Crystal  Space group  Method  dip position in the reflection spectrum [nm]  R at the reflectance dip [%]
ScMg2In  P4/mmm  r²SCAN  460  44
tetragonal SnGa$_{3}$In$_{4}$Ba$_{2}$  P$\bar{4}$m2, #115  r²SCAN  570  59